Simulation summary

When SrHfO3 (R-3c) is calculated with TPSS, the E_form is -3.46 eV atom⁻¹. In the lab, SrHfO3 (monoclinic) shows a formation enthalpy of -1827 kJ/mol. We ran r2SCAN on NiInAs (P4/nmm) and found that its E_form is -0.11 eV atom⁻¹. We ran PBEsol on SrMoO4 (I41/amd) and found that its E_form is -2.58 eV atom⁻¹. Experimentally, SrMoO4 (I41/a) has a formation enthalpy of -1561.1 kJ/mol (298 K). We ran r²SCAN+rVV10 on Hg6SSe2Te3 (Pm) and found that its E_form is -0.18 eV atom⁻¹. When CaCu5 (F-43m) is calculated with optB86b-vdW, the E_form is -0.07 eV atom⁻¹. We ran r2SCAN on MgCaAuAg (F-43m) and found that its E_form is -0.47 eV atom⁻¹. We ran rVV10 on Cu2SnGeO6 (Pmm2) (remark: not the ground state) and found that its E_form is -1.18 eV atom⁻¹. When Ge3S3Se2Te (P3m1) is calculated with optB88-vdW (remark: doubtful: it includes the strain energy of another functional's geometry), the E_form is -0.17 eV atom⁻¹.